Computed values

Formula	Symmetry	Functional	Specific surface energy [J/m²]
La5Nd3O12(02-21) surface	P3m1, #156	DFT-r2SCAN	0.83